DFT results

crystal; symmetry; theory; remark; energy of formation [eV/atom]
Ga6N2P3Sb; Pm; DFT-PBEsol; -; -0.20
CuAl2-type In2Cu; -; OFR2; doubtful: it includes the strain energy of another functional's geometry; -0.02
Mn2NbB4; #71; DFT (LDA); doubtful: it includes the strain energy of another functional's geometry; -0.66
BaMg2LaFe; #123; hybrid DFT (HSE06); doubtful: it includes the strain energy of another functional's geometry; 0.35